DFT results

Q: What does r2SCAN+rVV10 give for P21/c MoO2(100) on Fd-3m ZnAl2O4(111) (remark: this method failed a lab check: work of separation)?
A: The work of interfacial separation is 1.34 J/m2.

Task: estimate the r2SCAN+rVV10 result for TaP(001) [I4_1md] grown on Ba2PCl(10-14) [R-3m] (remark: this method failed a lab check: work of separation).
Answer: work of interfacial separation 0.97 J/m2

Q: What does r2SCAN+rVV10 give for MnSb(10-10) [P6_3/mmc] grown on NbAs(001) [I4_1md] (remark: the work of separation and contact potential missed their lab checks)?
A: The work of interfacial separation is 0.67 J/m2 and the contact potential difference Φ(film) − Φ(substrate) is 0.23 eV.

Q: What does r2SCAN+rVV10 give for Si(100) [Fd-3m] grown on Ge(100) [Fd-3m], fit 2?
A: The work of separation (WoS) is 2.77 J/m2 and the interfacial dipole is -0.02 eV.

Q: What does r2SCAN+rVV10 give for CuS(0001) [P6_3/mmc] grown on CaWO4(112) [I4_1/a] (remark: this method failed a lab check: work of separation)?
A: The work of interfacial separation is 0.40 J/m2.

Task: estimate the r2SCAN+rVV10 result for I-42d MgSiAs2(001) on Fd-3m Ge(100), fit 2.
Answer: work of separation (WoS) 1.30 J/m2 and interfacial dipole -0.10 eV

Q: What does r2SCAN+rVV10 give for TaB(010) [Cmcm] grown on Rh(111) [Fm-3m]?
A: The work of interfacial separation is 5.82 J/m2, the shortest nearest-neighbor distance across the interface is 2.09 Å and the contact potential difference Φ(film) − Φ(substrate) is -0.28 eV.

Task: estimate the r2SCAN+rVV10 result for Cr2AlC(0001) [P6_3/mmc] grown on FePt(100) [P4/mmm].
Answer: work of interfacial separation 4.94 J/m2

Task: estimate the r2SCAN+rVV10 result for TiW(111) [Fd-3m] [bcc (111)] grown on C(0001) [P6_3/mmc] (remark: the work of separation and contact potential missed their lab checks).
Answer: work of interfacial separation 1.57 J/m2 and contact potential difference Φ(film) − Φ(substrate) -0.83 eV

Q: What does r2SCAN+rVV10 give for P-43m Cu3VSe4(100) on Amm2 BaTiO3(100)?
A: The work of interfacial separation is 0.77 J/m2 and the interfacial dipole is 2.28 eV.

Q: What does r2SCAN+rVV10 give for PdTe2(0001) [P-3m1] grown on IrGe4(0001) [P3_121]?
A: The work of interfacial separation is 1.08 J/m2 and the contact potential difference Φ(film) − Φ(substrate) is 0.28 eV.

Q: What does r2SCAN+rVV10 give for a film of Zn(0001) on Si3N4(10−10) (α-silicon nitride structure) (remark: this method failed its lab check)?
A: The work of separation (WoS) is 1.47 J/m2, the W_ad (capped at 2γ_metal) is 1.15 J/m2 and the Young contact angle θ_Y is 0 deg.

Task: estimate the r2SCAN+rVV10 result for Rb2S3(110) [Cmc2_1] grown on Si(111) [Fd-3m].
Answer: work of interfacial separation 0.69 J/m2 and interfacial dipole -1.79 eV

Q: What does r2SCAN+rVV10 give for Cu3NbSe4(110) [P-43m] grown on CdS(110) [F-43m]?
A: The work of interfacial separation is 0.62 J/m2 and the interfacial dipole is 1.52 eV.

Task: estimate the r2SCAN+rVV10 result for P42/mnm MoO2(100) on I41md NbP(001) (remark: the work of separation and contact potential missed their lab checks).
Answer: work of interfacial separation 1.80 J/m2 and contact potential difference Φ(film) − Φ(substrate) 1.10 eV

Q: What does r2SCAN+rVV10 give for As2Te3(100) [C2/m] grown on B4C(010) [Cm]?
A: The work of interfacial separation is 1.69 J/m2 and the interfacial dipole is -0.07 eV.